[r2SCAN] Bi3 Pt4 Sb1 Se4 in Cm: mean Sb–neighbor distance (4 nearest neighbors) = 2.662 Å, mean Bi–neighbor distance (4 nearest neighbors) = 2.766 Å
[rev-vdW-DF2] Ba1 O4 Sb2 in C2/m: mean Sb–neighbor distance (4 nearest neighbors) = 2.118 Å
[HSE06] As1 Ga5 Sb2 Se3 in Pmm2: mean Sb–neighbor distance (4 nearest neighbors) = 2.620 Å
[rev-vdW-DF2] I4 P3 Sb1 Zn4 in Cm: mean Sb–neighbor distance (4 nearest neighbors) = 2.624 Å, mean P–neighbor distance (4 nearest neighbors) = 2.394 Å
[r2SCAN] Al8 As1 N2 P4 Sb1 in Amm2: mean Sb–neighbor distance (4 nearest neighbors) = 2.583 Å
[HSE06] GaAl3SbPAs2 in Amm2: mean Sb–neighbor distance (4 nearest neighbors) = 2.584 Å
[r2SCAN] Bi1 Cd1 Sb1 Sn1 in I212121: mean Sb–neighbor distance (4 nearest neighbors) = 2.837 Å
[HSE06] As2 Ga7 N3 Sb2 in P1: mean Sb–neighbor distance (4 nearest neighbors) = 2.585 Å
[PBEsol] CsFe2SbP in Cmcm: mean Sb–neighbor distance (4 nearest neighbors) = 2.490 Å
[r2SCAN] ordered BaYSb0.25As0.75 in Amm2: mean Sb–neighbor distance (4 nearest neighbors) = 3.225 Å